Formula  Space group  Theory  Longitudinal speed of sound in a polycrystal [km/s]  Transverse speed of sound in a polycrystal [km/s]  Elastic Debye temperature [K]  experiment
cubic BaMoO3  -  SevenNet-0 (machine-learned potential)  5.101  1.950  271.1  -
rock-salt scandium(III) nitride  Fm-3m  DFT (PBE)  9.771  6.041  878.1  Debye temperature = 721 K